First-principles data

r2SCAN predicts that B substitution for Si at the (011) TB in MnP-type NiSi (solute swapped for a Si atom 0.9 Å from the plane of the boundary, one per 0.66 nm² of boundary area) (remark: not checked against measurements) has an impurity segregation energy with respect to a substitutional lattice site in bulk NiSi (negative if bound) of 0.02 eV.